Calculated properties

formula, symmetry, system, functional, work function [eV]
Al3Pd2PtZr3(10-10) slab, P-62m, 17.9-Å-thick slab, hybrid DFT (HSE06), 3.57
Sc2FePt, P4/mmm, "(110) surface, 4.5 Å film", DFT (r2SCAN), 3.15
SnAg5Sc6, -, "slab cut parallel to the (001) plane, roughly 7 Å in thickness, corresponding to a {110} face of the cubic parent", DFT-PBEsol, 3.71
GaPt2Ti2Sb(110) slab, I-42d, 10.7-Å-thick slab, DFT-PBEsol, 4.26
GaAuCa2(010) slab, Amm2, 4.1-Å-thick slab, DFT (LDA), 2.60
SnInAu2, -, "slab cut parallel to the (11-20) plane, slab thickness of about 8 Å, surface indexed in the ordered cell", MVS, 4.31
Ru2Mo4NbTi(10-10) slab, R-3m, 5.1-Å-thick slab, DFT-PBEsol, 4.08
SrIr2CuGa4, R-3m, "(11-20) surface, 10.6 Å film", r2SCAN+SOC, 4.10